Computed values

formula  symmetry  functional  average partial charge on silver by Bader partitioning [e]  average partial charge on hydrogen by Bader partitioning [e]  average partial charge on fluorine by Bader partitioning [e]
Ag2(HF)2(HF2)F2  C2/c  r2SCAN  1.09  0.74  -0.73